DFT results

r²SCAN predicts that crystalline ZrN on amorphous HfO2 with 2 O/nm² between them (remark: a learned potential made the glass) has a work function Φ of the detached electrode of 4.636 eV and a work of adhesion W_ad for rigid separation of 3.649 J m-2. r²SCAN predicts that a crystalline Hf gate on a-ZrO2, with 2 interfacial O atoms per nm² (remark: a learned potential made the glass) has a work function Φ of the detached electrode of 4.171 eV and a work of adhesion W_ad for rigid separation of 4.476 J m-2.